Simulation summary

* lanthanum gold germanide LaAuGe (No. 186), +1.5% biaxial strain in the (0001) plane, other dimensions held: DFT (LDA) (remark: doubtful) density of states within about 0.2 eV of the Fermi energy 0.132 states/eV per atom
* sodium tin silicide NaSnSi (No. 129), on the lattice of NaAlSi: DFT-PBEsol density of states within about 0.2 eV of the Fermi energy 0.415 states/eV per atom, isotropically averaged Drude plasma energy 5.495 eV, unscreened plasma energy in the basal plane 6.100 eV, unscreened plasma frequency along c 4.018 eV, (ρλ)_avg over directions 13.26 10⁻¹⁶ Ω m², resistivity–mean free path product in the basal plane 11.17 10⁻¹⁶ Ω m²
* B2 YZn (Pm-3m): DFT-PBEsol density of states within about 0.2 eV of the Fermi energy 1.160 states/eV per atom, ⟨vF⟩ 2.868 10⁵ m/s, isotropically averaged Drude plasma energy 4.146 eV, (ρλ)_avg over directions 10.07 10⁻¹⁶ Ω m²
* body-centered cubic vanadium metal, +0.75% biaxial strain in the (110) plane: optB88-vdW density of states within about 0.2 eV of the Fermi energy 1.823 states/eV per atom, ⟨vF⟩ 3.898 10⁵ m/s, energy relative to the unstrained structure 0.561 meV per atom, average in-plane stress (tensile positive) 0.826 GPa
* Ru-Cu-Al compound Ru2CuAl (No. 225): DFT-r2SCAN density of states within about 0.2 eV of the Fermi energy 1.171 states/eV per atom, ⟨vF⟩ 3.701 10⁵ m/s, isotropically averaged Drude plasma energy 6.709 eV, (ρλ)_avg over directions 5.273 10⁻¹⁶ Ω m²
* TiHfCN (No. 156): DFT-PBEsol density of states within about 0.2 eV of the Fermi energy 0.397 states/eV per atom, ⟨vF⟩ 4.074 10⁵ m/s, GH 153.8 GPa, Young's modulus (Voigt–Reuss–Hill average) 384.9 GPa, c11 496.9 GPa, c12 151.4 GPa
* hafnium molybdenum carbide HfMoC2 (No. 115): vdW-DF-cx density of states within about 0.2 eV of the Fermi energy 0.504 states/eV per atom, ⟨vF⟩ 3.882 10⁵ m/s
* full-Heusler TiNi2Sn: MS2 density of states within about 0.2 eV of the Fermi energy 0.595 states/eV per atom, ⟨vF⟩ 3.563 10⁵ m/s
* calcium tin antimonide CaSn2Sb2 (No. 164): rev-vdW-DF2 density of states within about 0.2 eV of the Fermi energy 0.576 states/eV per atom
* hafnium tungsten silicide HfWSi (No. 156): DFT-r2SCAN density of states within about 0.2 eV of the Fermi energy 0.428 states/eV per atom, ⟨vF⟩ 3.430 10⁵ m/s, GH 33.57 GPa, Young's modulus (Voigt–Reuss–Hill average) 94.18 GPa, c11 205.8 GPa, c12 119.2 GPa
* Heusler LiPd2Ge, -1% uniaxial strain along [001]: DFT-PBEsol density of states within about 0.2 eV of the Fermi energy 0.447 states/eV per atom, ⟨vF⟩ 7.106 10⁵ m/s, isotropically averaged Drude plasma energy 7.015 eV, unscreened plasma energy in the basal plane 7.123 eV, unscreened plasma frequency along c 6.795 eV, (ρλ)_avg over directions 7.813 10⁻¹⁶ Ω m²
* B2 MgPd, +2% biaxial strain in the (001) plane: DFT-r2SCAN density of states within about 0.2 eV of the Fermi energy 0.311 states/eV per atom, isotropically averaged Drude plasma energy 7.499 eV, unscreened plasma energy in the basal plane 8.130 eV, unscreened plasma frequency along c 6.043 eV, (ρλ)_avg over directions 9.682 10⁻¹⁶ Ω m², resistivity–mean free path product in the basal plane 8.158 10⁻¹⁶ Ω m²
* ordered Nb0.5Ta0.5Ru (No. 225): DFT (LDA) density of states within about 0.2 eV of the Fermi energy 1.513 states/eV per atom, ⟨vF⟩ 3.114 10⁵ m/s
* D022 hafnium trialuminide: DFT-PBEsol density of states within about 0.2 eV of the Fermi energy 0.319 states/eV per atom, ⟨vF⟩ 6.421 10⁵ m/s, isotropically averaged Drude plasma energy 4.828 eV, unscreened plasma energy in the basal plane 4.939 eV, unscreened plasma frequency along c 4.598 eV, (ρλ)_avg over directions 15.15 10⁻¹⁶ Ω m²
* Li-Pd-In compound Li2PdIn (No. 216): WC density of states within about 0.2 eV of the Fermi energy 0.366 states/eV per atom, ⟨vF⟩ 8.933 10⁵ m/s
* molybdenum germanide MoGe (No. 187): DFT-PBEsol density of states within about 0.2 eV of the Fermi energy 0.377 states/eV per atom, ⟨vF⟩ 4.141 10⁵ m/s, isotropically averaged Drude plasma energy 3.477 eV, unscreened plasma energy in the basal plane 3.037 eV, unscreened plasma frequency along c 4.221 eV, (ρλ)_avg over directions 19.02 10⁻¹⁶ Ω m²